DFT results

According to r²SCAN+rVV10, Mg-doped monoclinic Hf0.5Zr0.5O2 (P21/c) with Mg on 3.12% of cation sites and charge-compensating vacancies on 1.56% of O sites (coherent with the (001) plane of the polar phase at +2% biaxial strain, in its own most stable orientation, one SQS supercell (Zr16Hf15MgO63)) has an effective number of nearest neighbors of Mg of 5.7, a mean Mg bond length of 2.119 Å, an effective number of nearest neighbors of Hf of 6.6, a mean Hf bond length of 2.123 Å, an effective number of nearest neighbors of Zr of 6.6 and a mean Zr bond length of 2.135 Å. According to r²SCAN+rVV10, polar orthorhombic (Pca21) ZrO2 with Mg on 3.12% of the cation sites and compensating vacancies on 1.56% of the O sites (clamped to the polar phase's (111) plane at -2% biaxial strain, in its own lowest orientation, one quasi-random Zr31MgO63 cell) has an effective number of nearest neighbors of Mg of 5.5, a mean Mg bond length of 2.085 Å, an effective number of nearest neighbors of Zr of 6.7, a mean Zr bond length of 2.130 Å, an effective number of nearest neighbors of O of 3.4 and a mean O bond length of 2.128 Å.